First-principles data

| crystal | case | theory | remark | thermochemical threshold energy at 0 K [eV] |
|---|---|---|---|---|
| the gas-phase dissociative ionization e⁻ + ZrCl2(NH2) → ZrCl2⁺ + NH2 + 2 e⁻ | - | CCSD(T)//ωB97X-D3(BJ) | not checked against measurements | 11.86 |
| gas-phase dissociative ionization e⁻ + BMe2(NH2) → BMe(NH2) + CH3⁺ + 2 e⁻ | - | r²SCAN-D4//ωB97X-D3(BJ) | not checked against measurements | 14.23 |
| the gas-phase dissociative electron attachment e⁻ + BCl2(OtBu) → BCl2⁻ + OtBu | - | B2GP-PLYP-D3(BJ)//ωB97X-D3(BJ) | not checked against measurements | 4.61 |
| gas-phase DEA reaction WCl2Br + e⁻ → WClBr⁻ + Cl | - | ωB97M-V//ωB97X-D3(BJ) | not checked against measurements; a ground state's spin is unsure | 2.57 |
| gas-phase dissociative electron attachment e⁻ + Fe(CO)4(OH2) → Fe(CO)3(OH2)⁻ (as loosely held pieces) + CO | - | r²SCAN-D4//ωB97X-D3(BJ) | not checked against measurements; the double hybrid and the other functionals disagree; a ground state's spin is unsure | -0.09 |
| gas-phase electron-impact dissociative ionization PO2H + e⁻ → O⁺ + P(O)H + 2e⁻ | - | ωB97M-V//ωB97X-D3(BJ) | not checked against measurements | 19.51 |
| dissociative ionization of gas-phase ZrCl3I by electron impact to give ZrCl2I⁺ + Cl + 2e⁻ | - | B2GP-PLYP-D3(BJ)//ωB97X-D3(BJ) | not checked against measurements | 12.56 |
| gas-phase dissociative electron attachment e⁻ + Ta(vinyl)F4 → Ta(vinyl)F3 + F⁻ | - | PBE0-D3(BJ)//ωB97X-D3(BJ) | not checked against measurements | 2.72 |
| gas-phase ion-pair formation e⁻ + AsCl2(OEt) → AsCl(OEt)⁺ + Cl⁻ + e⁻ | - | PBE0-D3(BJ)//ωB97X-D3(BJ) | not checked against measurements | 7.53 |
| gas-phase ion-pair formation e⁻ + MeCN → CN⁻ + CH3⁺ + e⁻ | parent molecule: acetonitrile | ωB97M-V//ωB97X-D3(BJ) | not checked against measurements | 11.09 |
| Ti⁺ + F + 2e⁻ channel of gas-phase TiF electron ionization | - | ωB97M-V//ωB97X-D3(BJ) | not checked against measurements; unsure, as CCSD(T) disagrees | 12.34 |
| the gas-phase ion-pair formation e⁻ + GeCl2(PH3) → GeCl2⁻ + PH3⁺ + e⁻ | - | PBE0-D3(BJ)//ωB97X-D3(BJ) | not checked against measurements | 8.72 |